Compound, Case, Theory, Remark, Total reaction energy per atom removed [eV]
α-AlF3 (01-12) surface with one additional AlF3 unit on it, "reaction Al* + 3 F* + 3 Hacnac(g) → Al(acnac)3(g) + 3 HF(g) (acnac = 4-iminopent-2-en-2-olate) at the added Al atom (originally bonded to 5 F), surface unit cell of 1.92 nm²", ωB97M-V//r2SCAN+rVV10, r2SCAN+rVV10 missed its lab check on which materials etch, 2.82
β-ZrF4 (100) surface, "reaction Zr* + 4 F* + 3 Htfac(g) → Zr vacancy + ZrF(tfac)3(g) + 3 HF(g) (tfac = trifluoroacetylacetonate) at a top Zr atom (originally bonded to 6 F), surface unit cell of 1.54 nm²", r2SCAN+rVV10, this method missed its lab check on which materials etch, 3.12
fluorinated m-HfO2(-111) with 18.3 F/nm², "reaction Hf* + 4 F* + CO(g) → Hf vacancy + HfF4(CO)(g) at a top Hf atom (originally bonded to 6 F; already out on the surface, 6.3 Å from its lattice site), with surface reconstruction, 1.31 nm² surface cell", ωB97M-V//r2SCAN+rVV10, "not checked against measurements; the surface has many rebuilt forms, and lower ones may exist; the surface is metastable, as it has a lower form", 2.28